Computed values

Compound	Space group	Method	Cell volume per atom [Å³ per atom]
NiZr2N2	I4/mmm	DFT (r2SCAN)	15.4